First-principles data

When tetragonal Al6P5As (space group P-4m2) is calculated with DFT (LDA), the cell volume per atom is 20.5 Å³ per atom.
When rhombohedral gallium bismuthide (space group R-3m) is calculated with PET-MAD-S 1.6 (machine-learned potential), the cell volume per atom is 26.6 Å³ per atom.
When Mg2ZnO3 (space group P-3m1) (+2% biaxial strain in the (0001) plane, other dimensions held) is calculated with DFT-PBEsol, the mean nearest-neighbor separation is 2.048 angstrom, the shortest O–neighbor distance in the first coordination shell is 2.048 angstrom and the maximum first-shell bond length around oxygen is 2.164 angstrom.
When AlBNAs (space group R3m) (-2.25% biaxial strain in the (0001) plane) is calculated with DFT-PBEsol (remark: without LO-TO splitting), the highest phonon wavenumber at q = 0 (without LO–TO splitting) is 834 cm⁻¹.